Calculated properties

We ran r²SCAN on Mg₃Pt₁₂Bi in P4/mmm, no. 123 and found that its unit-cell edge length a is 3.968 Å and its cell length c is 16.01 Å. When a neutral palladium antisite on the titanium site (Pd_{Ti}) in Ti₂MoPd in Fm-3m, no. 225 (32-atom simulation cell, with respect to the elemental phases) is calculated with r2SCAN+SOC, the energy of formation is 1.29 eV. When a gallium-on-aluminum substitution (Ga_{Al}) (7-fold site) in SrZn₂Al₅ in Immm, no. 71 (1 out of 20) is calculated with GGA-PBEsol, the density of states within about 0.4 eV of the Fermi energy is 0.294 states/eV per atom. When the (110) MnRu₅Al₄ surface in P4/mmm, no. 123 (film 8.4 angstroms in thickness) is calculated with GGA-PBEsol, the work function Φ is 4.82 eV. When the (110) Mg₈Pt₂Ni surface in C2/m, no. 12 (film 8.5 angstroms in thickness) is calculated with SOGGA, the density of states within about 0.2 eV of the Fermi energy is 0.428 states/eV per atom. We ran GGA-PBEsol on YSc₂N in R-3m, no. 166 and found that its density of states within about 0.2 eV of the Fermi energy is 1.050 states/eV per atom, its ⟨v_F⟩ is 1.920 10⁵ m/s, its arithmetic mean of the Voigt and Reuss shear moduli is 37.30 GPa, its VRH Young's modulus is 95.93 GPa, its elastic modulus C11 is 166.4 GPa and its elastic modulus C12 is 50.35 GPa. When the neutral phosphorus vacancy (V_{P}) (site 1 of 2) in Ga₃NPAs in P3m1, no. 156 (periodic cell with 48 atoms) is calculated with MS-B86bl, the largest on-site spin moment is 0.114 μ_B. We ran rMS-RPBEl on a (11-20)-cut slab of SrGeF (thickness t ≈ 8 Å (ordered-cell indices)) and found that its computed min. direct gap is 0.539 eV. When the (11-20) surface of NiAuSnSb in P3m1 (4.1 Å film) is calculated with r²SCAN, the mean distance to the closest neighbouring atom is 2.529 Å, the geometric slab thickness excluding atomic radii is 2.760 Å and the shortest interatomic distance is 2.468 Å. We ran r²SCAN on the (11-20) surface of SrAgCu in P-6m2 (6.7 Å film) and found that its mean distance to the closest neighbouring atom is 2.777 Å, its geometric slab thickness excluding atomic radii is 4.416 Å and its shortest interatomic distance is 2.530 Å. When Mg2Pb3S3Se2 in R-3m is calculated with rSCAN, the directionally averaged hole effective mass (harmonic mean) is 0.266 mₑ. We ran HSE on the neutral vanadium vacancy (Vac_{V}) in Hf₂V₃Rh in R-3m, no. 166 (24-atom simulation cell, with respect to the elemental phases) (remark: doubtful: it includes the strain energy of another functional's geometry) and found that its energy of formation is 3.26 eV.